DFT results

C4NiSc3 (Immm, #71), wavelength: 550, thickness: 10 | r2SCAN, from the optical spectrum | Drude plasma energy ħω_p: 2.65 eV
AsBNb2 (P63/mmc, #194) | DFT (PBEsol) | ρ(300 K): 26.2 uOhm cm
Zn2GeSe4 (I-42m) | r2SCAN+rVV10 | volume per atom: 24.0 Å^3/atom
Mg(OH)2 (P41212) | r2SCAN meta-GGA | density: 2.61 g/cc | cohesion energy: 4.25 eV per atom [experiment: Mg(OH)2 (P-3m1): density 2.4 g/cm³ (293 K), cohesive energy 2005.9 kJ/mol (298 K)]
Co2MoNb2Ta (Fmm2, #42) | linear response in PBEsol | λ: 0.51
CdP2Sr2 (Pmmn, #59) | r2SCAN, averaged at 300 K | average effective mass of holes: 0.35 mₑ
Bi2LaO6Sb (Cmc21, #36) | DFT (PBEsol) | calculated minimum vertical gap between the valence and conduction bands: 2.04 eV
BaK2O2 (P-3m1, #164) | r2SCAN+rVV10 | volume per atom: 20.7 Å^3/atom
Bi2IPt2Sr3 (P63/mmc, #194) | r2SCAN+rVV10 | E_f: -1.10 eV per atom
GaHN2Ti4 (P3m1, #156) | anisotropic Eliashberg theory in PBEsol | T_c (aniso. Eliashberg): 0.0 K
Ac2O4Zn (I4/mmm, #139) | r2SCAN, averaged at 300 K | average effective mass of holes: 0.71 mₑ
O3RaSb (Fm-3m, #225) | r2SCAN+rVV10 | static relative permittivity: 50.1